Task: estimate the PET-MAD-S 1.6 (machine-learned potential) result for Ti substituting for Zr in HfZrSbAs (space group P63mc) (1 in 8).
Answer: ΔE_sub 0.69 eV

Task: estimate the HSE06 result for an Er substitutional on In in indium phosphide (InP) (1 in 16).
Answer: calculated energy separation between the highest filled and lowest empty states 1.557 eV, total spin magnetic moment of the cell 3 Bohr magnetons and highest spin magnetic moment among all atomic sites 3.017 Bohr magnetons

Q: What does HSE06 give for Lu4SO7 (space group Cm)?
A: The bulk modulus B0 is 113 GPa.

Q: What does PBEsol give for ordered Sn0.25Si0.75O2 (space group Immm, orthorhombic)?
A: The directional harmonic mean hole mass ⟨1/mh*⟩⁻¹ is 1.316 m₀, the G_VRH is 149.4 GPa, the Young's modulus (Voigt–Reuss–Hill average) is 375.2 GPa, the maximum zone-centre vibrational frequency of the computational cell is 911.7 1/cm, the ν_VRH is 0.256 and the vL (polycrystal) is 9.428 km/s.